formula & space group & method & remark & magnetization M [μB per atom] \\
\hline
Rb$_3$RhH$_6$ & P$\bar{3}$m1, trigonal & r2SCAN meta-GGA & - & 0.00 \\
P2O3S2 & P321 & r²SCAN+rVV10 & - & 0.00 \\
Au3TaTe4 & P-43m & r²SCAN+rVV10 & - & 0.00 \\
Ruddlesden-Popper Sr$_2$TiO$_4$ & I4/mmm, tetragonal & r²SCAN+rVV10 & - & 0.00 \\
RbCN & Pmmn & r2SCAN meta-GGA & - & 0.00 \\
WCdBa$_{2}$O$_{6}$ & I4/m & HSE06 hybrid DFT & - & 0.00 \\
NdW$_6$Si$_2$ & I4/mmm, tetragonal & r2SCAN meta-GGA & 4f moments left out & 0.00 \\
MgZrN$_2$ & R$\bar{3}$m, rhombohedral & r2SCAN meta-GGA & - & 0.00 \\